Simulation summary

Compound & Symmetry & Case & Theory & Remark & Result \\
\hline
diamond (C) & - & Au$_\text{C}$ center, total magnetic moment 2 μB for q = -1 and 1 μB for q = -2 & r2SCAN & such values missed their lab check & Franck–Condon shift d$_{FC}$ in charge state -1, from the geometry of charge state -2 0.14 eV; S$_{HR}$ in charge state -1, from the geometry of charge state -2 4.5; effective vibrational energy ħΩ of the charge -1 state along the -1/-2 configuration coordinate 31 meV; Franck–Condon shift d$_{FC}$ in charge state -2, from the geometry of charge state -1 0.13 eV; S$_{HR}$ in charge state -2, from the geometry of charge state -1 4.3; effective vibrational energy ħΩ of the charge -2 state along the -1/-2 configuration coordinate 31 meV \\
gaseous TiCl4(py) & - & name: tetrachloro(pyridine)titanium & r²SCAN-D4//ωB97X-D3(BJ) & not checked against measurements; an electronic state is unsure & vertical electron affinity 1.82 eV \\
the reaction Ru(Me-amd)2(CO)2* → Ru(Me-amd)(CO)2* + Me-amd* on Ru(10-15) precovered with 10.6 B per nm² & - & 1.69 nm² cell, Me-amd: N,N'-dimethylacetamidinate & r²SCAN+rVV10//rev-vdW-DF2 & the same calculation in rev-vdW-DF2 missed its lab check on clean surfaces' barriers; the surface itself rearranges; the search may have missed a lower arrangement of the layer; only an estimate, as no saddle converged & apparent activation barrier, referenced to the gas-phase reactant -3.50 eV \\
the reaction 5 Mo(C6H6)2(g) + 3 SiH4(g) → Mo5Si3(s) + 10 C6H6(g) + 6 H2(g) & - & - & RPBE//rev-vdW-DF2 & this method missed its lab check, putting depositions too far uphill & electronic energy of reaction -12.23 eV; reaction Gibbs energy at 200 °C with all gaseous species at partial pressures of 1 bar -17.61 eV; reaction Gibbs energy at 300 °C with all gaseous species at partial pressures of 1 bar -18.70 eV; reaction Gibbs energy at 400 °C with all gaseous species at partial pressures of 1 bar -19.79 eV \\
BP (F-43m) with Se on 1.56% of the P sites (6.7×10²⁰ cm⁻³) & - & periodic array of neutral dopants, at the undoped r2SCAN lattice, no spin-orbit coupling & HSE06 on r²SCAN geometries & not checked against measurements & E$_F$ − E$_C$ 0.194 eV \\
α-cristobalite SiO2(101) with 4.9 OCH3 per nm² & - & one impact of a neutral 50 eV Ar atom, incident along the normal, on a line that passes 2.00 Å from H 1.9 Å above the top and 1.51 Å from H 0.6 Å above the top, slab at 0 K, depths below the host's highest atom, negative above it & r²SCAN molecular dynamics & one trajectory, not a mean & kinetic energy of the target slab 0.8 fs into the simulation 0.00 eV; kinetic energy of the target slab 5 fs into the simulation 0.00 eV; kinetic energy of the target slab 9.2 fs into the simulation 0.01 eV; kinetic energy of the target slab 13.4 fs into the simulation 0.06 eV; kinetic energy of the target slab 17.6 fs into the simulation 0.26 eV; kinetic energy of the target slab 21.9 fs into the simulation 0.65 eV \\
formation of CrO$_2$(SiCl$_3$)Cl from CrO$_2$Cl$_2$ and SiCl$_2$ via gas-phase insertion & - & - & PW6B95-D3(BJ) on a saddle from the learned potential OrbMol-v2 & not checked against measurements; DFT didn't confirm this saddle & electronic energy of the singlet transition state relative to the separated reactants -7.8 kJ mol⁻¹ \\
MgZnO$_2$ (magnesium zinc oxide) & Pmc2$_1$ & In$_\text{Zn}$ center, ordered alloy & HSE06 & - & In–O nearest-neighbour bond length for charge +1 2.04 Å; indium displacement from the lattice site in the +1 charge state 0.05 Å \\